Calculations on the gas-phase oxidative addition RhCp + HCl → RhHCpCl with ωB97M-V on a saddle from the learned potential OrbMol-v2 (remark: not checked against measurements; DFT didn't confirm this saddle) yield a transition-state electronic energy relative to the separated reactants (triplet path, step 2 of 2) of -53.5 kJ/mol.

With PW6B95-D3(BJ) on a saddle from the learned potential OrbMol-v2, we obtain for the exchange reaction RhH(CO)₄(g) + Al(CH₃)₃(g) → Rh(CH₃)(CO)₄(g) + AlH(CH₃)₂(g) (remark: not checked against measurements; DFT didn't confirm this saddle) a singlet transition-state energy without ZPE relative to the free reactants of 151.7 kJ/mol.

With PBE0-D3(BJ) on a saddle from the learned potential OrbMol-v2, we obtain for the gas-phase abstraction Nb(CH3)3Cl2 + SiH3 → Nb(CH3)3Cl + SiH3Cl (remark: not checked against measurements; DFT didn't confirm this saddle) an electronic energy of the doublet transition state relative to the separated reactants of -59.7 kJ/mol.

Calculations on the gas-phase oxidative addition RhCp + CH4 → RhH(CH3)Cp with r2SCAN-D4 on a saddle from the learned potential OrbMol-v2 (remark: not checked against measurements; DFT didn't confirm this saddle) yield a transition-state electronic energy relative to the separated reactants (triplet path, step 1 of 2) of 243.4 kJ/mol.

With PW6B95-D3(BJ) on a saddle from the learned potential OrbMol-v2, we obtain for the gas-phase ligand exchange MoH2Cp2 + Al(CH3)3 → MoH2(CH3)Cp + Al(CH3)2Cp (remark: not checked against measurements; DFT didn't confirm this saddle) an electronic energy of the transition state for step 1 of 2 on the singlet pathway relative to the separated reactants of 197.9 kJ/mol.

Calculations on the gas-phase addition MoO2Cl2 + CH4 → Mo(CH3O)(OH)Cl2 with PBE0-D3(BJ) on a saddle from the learned potential OrbMol-v2 (remark: not checked against measurements; DFT didn't confirm this saddle) yield a singlet transition-state energy without ZPE relative to the free reactants of 308.7 kJ/mol.

Calculations on the gas-phase ligand exchange InCp + AlCl3 → InCl + AlCpCl2 with PBE0-D3(BJ) on a saddle from the learned potential OrbMol-v2 (remark: not checked against measurements; DFT didn't confirm this saddle) yield an electronic energy of the transition state for step 1 of 2 on the singlet pathway relative to the separated reactants of -87.7 kJ/mol.

With PBE0-D3(BJ) on a saddle from the learned potential OrbMol-v2, we obtain for the exchange reaction NbI₅(g) + Al(CH₃)₃(g) → Nb(CH₃)I₄(g) + Al(CH₃)₂I(g) (remark: not checked against measurements; DFT didn't confirm this saddle) an electronic energy of the transition state for step 1 of 2 on the singlet pathway relative to the separated reactants of -45.2 kJ/mol.

Calculations on the homogeneous gas reaction in which Ru(C₆H₆) oxidatively adds H₂ to afford RuH₂(C₆H₆) with PW6B95-D3(BJ) on a saddle from the learned potential OrbMol-v2 (remark: not checked against measurements; DFT didn't confirm this saddle) yield a singlet transition-state energy without ZPE relative to the free reactants of 28.1 kJ/mol and a transition-state electronic energy relative to the separated reactants (triplet path, step 1 of 2) of -11.7 kJ/mol.

Calculations on the exchange reaction MoOCl₄(g) + BH₃(g) → MoH(O)Cl₃(g) + BH₂Cl(g) with PW6B95-D3(BJ) on a saddle from the learned potential OrbMol-v2 (remark: not checked against measurements; DFT didn't confirm this saddle) yield an electronic energy of the transition state for step 2 of 2 on the singlet pathway relative to the separated reactants of -66.7 kJ/mol.

Calculations on the exchange reaction RuOF₄(g) + Si₂H₆(g) → RuH(O)F₃(g) + SiH₃SiH₂F(g) with r2SCAN-D4 on a saddle from the learned potential OrbMol-v2 (remark: not checked against measurements; DFT didn't confirm this saddle) yield a singlet transition-state energy without ZPE relative to the free reactants of 7.1 kJ/mol.

With PBE0-D3(BJ) on a saddle from the learned potential OrbMol-v2, we obtain for the gas-phase oxidative addition TaHCp2 + H2 → TaH3Cp2 (remark: not checked against measurements; DFT didn't confirm this saddle; strong spin-orbit coupling is left out) a transition-state electronic energy relative to the separated reactants (triplet path) of 254.4 kJ/mol.